TiZr₂HfS₆O₂ (C2, No. 5) | CAM-B3LYP (remark: doubtful: it includes the strain energy of another functional's geometry) | mixing enthalpy with respect to C222 HfZr₂TiO₈ and C222 HfZr₂TiS₈ 209.3 meV atom⁻¹